Calculations on triclinic LaCoInGaBi (P-1) (P-1-ordered) with r2SCAN meta-GGA yield an energy of formation of -0.33 eV per atom. Calculations on monoclinic InZnI3 (C2/m) with DFT (PBEsol) (remark: doubtful: it includes the strain energy of another functional's geometry) yield an energy of formation of -0.66 eV per atom. Calculations on cubic MnPtCoGe (F-43m) with r²SCAN-L yield an energy of formation of -0.24 eV per atom. Calculations on tetragonal Y3ZnGa2 (I4/mmm) (I4/mmm chemical order, 67% hetero-pairs) with PET-MAD-S 1.6 (machine-learned potential) yield an energy of formation of -0.59 eV per atom. With DFT (PBEsol), we obtain for orthorhombic Mg5Ag6Cd (Immm) an energy of formation of -0.23 eV per atom. With SevenNet-0+D3(BJ) (machine-learned potential), we obtain for cytosine monohydrate (C4H7N3O2) an energy of formation of -0.31 eV per atom. Calculations on monoclinic SrZrFe4Ge4 (C2/m) with DFT (PBEsol) yield an energy of formation of -0.34 eV per atom. Calculations on tetragonal Ir6SnGe (P42/mcm) with vdW-DF-C09 (remark: doubtful: it includes the strain energy of another functional's geometry) yield an energy of formation of 0.04 eV per atom. Calculations on monoclinic C18H12N2S2 (C2) with HSE06+D3(BJ) (remark: doubtful: it includes the strain energy of another functional's geometry) yield an energy of formation of 0.05 eV per atom. With DFT-LDA, we obtain for hexagonal MoS2 (P63mc) (remark: doubtful: it includes the strain energy of another functional's geometry) an energy of formation of -0.82 eV per atom. Measurements on MoS2 (P63/mmc) find a formation enthalpy of -65.8 kcal/mol (298 K, crystalline, fluorine bomb calorimetry). With DFT (PBEsol), we obtain for trigonal WPdTe3Se (P3m1) an energy of formation of -0.05 eV per atom. Calculations on Hg5Al2 (C2/c) with r2SCAN meta-GGA yield an energy of formation of 0.10 eV per atom. Calculations on tetragonal La2Ni4AuSi3 (P-4m2) with rSCAN (remark: doubtful: it includes the strain energy of another functional's geometry) yield an energy of formation of -0.66 eV per atom. With r2SCAN meta-GGA, we obtain for Ti2V6SiGe3 (C2) (remark: doubtful: it includes the strain energy of another functional's geometry) an energy of formation of -0.36 eV per atom. With r2SCAN meta-GGA, we obtain for orthorhombic CdGePAs (I212121) an energy of formation of -0.15 eV per atom. With HSE06 hybrid DFT, we obtain for tetragonal Be4ZnS5 (I-4m2) an energy of formation of -1.11 eV per atom.